Calculated properties

potassium zinc phosphide KZnP [No. 187] / LAK / heat of formation -0.63 eV atom⁻¹
cesium scandium hafnium oxide CsScHfO4 [No. 11] / r2SCAN / heat of formation -3.35 eV atom⁻¹